Simulation summary

Compound; Space group; Method; Electrons outside the atoms per formula unit
Pt3Sc5; P6_3/mcm, hexagonal; r²SCAN; 0.16